Simulation summary

Calculations on iron chromium oxide (FeCrO3) in R-3 (transition: Curie) with r2SCAN+rVV10 fit to orders, Monte Carlo yield a Curie temperature by the fit to orders of 590 K.
With r2SCAN+U fit to orders, Monte Carlo, we obtain for vanadium fluoride (V5F12) in P2 (transition: Curie) a Curie temperature by the fit to orders of 138 K.
With r2SCAN+rVV10 fit to orders, Monte Carlo, we obtain for lithium chromium vanadium fluoride (LiCrVF6) in P-31c (transition: Curie) a Curie temperature by the fit to orders of 124 K.
Calculations on calcium manganese oxide (Ca2Mn3O8) in C2/m (transition: Curie) with r2SCAN+U fit to orders, Monte Carlo yield a Curie temperature by the fit to orders of 13 K.
With r2SCAN+U fit to orders, Monte Carlo, we obtain for VOF2 in Cc a Curie temperature by the fit to orders of 42 K.
Calculations on gallium chromium selenide (GaCrSe3) in R3m with r2SCAN+rVV10 fit to orders, Monte Carlo yield a Curie temperature by the fit to orders of 139 K.
With r2SCAN+U fit to orders, Monte Carlo, we obtain for Ba2SrCr2O8 in P1 a Curie temperature by the fit to orders of 16 K.
With r2SCAN+U fit to orders, Monte Carlo, we obtain for lithium iron chromium oxide (LiFe4CrO8) in C2/m (transition: Curie) a Curie temperature by the fit to orders of 670 K. Experimentally, Li0.5Fe2Cr0.5O4 (alloy, spinel) has a Curie temperature of 500 °C.
Calculations on magnesium nickel cobalt oxide (MgNiCo2O4) in C2/m (transition: Curie) with r2SCAN+U fit to orders, Monte Carlo yield a Curie temperature by the fit to orders of 212 K.
With r2SCAN+rVV10 fit to orders, Monte Carlo, we obtain for CrAt3 in R-3 a Curie temperature by the fit to orders of 124 K.
Calculations on rubidium manganese chloride (RbMnCl4) in R-3 (transition: Curie) with r2SCAN+U fit to orders, Monte Carlo yield a Curie temperature by the fit to orders of 261 K.
With r2SCAN+U fit to orders, Monte Carlo, we obtain for Ac2NiVO6 in R-3 (transition: Curie) a Curie temperature by the fit to orders of 62 K.